Computed values

Crystal  Symmetry  Functional  Result
CrGeAsO  #26  r²SCAN  highest spin moment in any atom-centred sphere 3.47 Bohr magnetons; stabilization energy of the best altermagnetic state over the best competing magnetic state -17 meV per magnetic atom
Ni3Ir13  Amm2  r²SCAN  highest spin moment in any atom-centred sphere 0.83 Bohr magnetons
ordered Hf0.2Ti0.8In  #123  r²SCAN  highest spin moment in any atom-centred sphere 0.88 Bohr magnetons
AgNiSe3  C2/m  r²SCAN  highest spin moment in any atom-centred sphere 0.68 Bohr magnetons
SrAuF4  #140  r²SCAN  highest spin moment in any atom-centred sphere 0.59 Bohr magnetons; stabilization energy of the best altermagnetic state over the best competing magnetic state -4.2 meV per magnetic atom
Ba3Cr2NbO9  #164  r2SCAN+U  highest spin moment in any atom-centred sphere 2.10 Bohr magnetons
FrUCl5  C2/m  r2SCAN+U  highest spin moment in any atom-centred sphere 1.87 Bohr magnetons
TlPdF4  #15  r²SCAN  highest spin moment in any atom-centred sphere 0.54 Bohr magnetons; stabilization energy of the best altermagnetic state over the best competing magnetic state -0.9 meV per magnetic atom
HfCoCuAl  #164  r²SCAN  highest spin moment in any atom-centred sphere 0.99 Bohr magnetons
Y5Mg  Cm  r²SCAN  highest spin moment in any atom-centred sphere 0.33 Bohr magnetons
SrCa2F7  #12  r²SCAN  highest spin moment in any atom-centred sphere 0.55 Bohr magnetons
Zn4MnTe5  #82  r2SCAN+rVV10  highest spin moment in any atom-centred sphere 4.36 Bohr magnetons